{"compound": "IrO5V2", "space_group": "Pm", "method": "r²SCAN+U", "remark": "the magnetic order is undecided", "total magnetic moment per atom [μB/atom]": 0.27}
{"compound": "InN2Y", "space_group": "P-3m1", "method": "r2SCAN", "total magnetic moment per atom [μB/atom]": 0.00}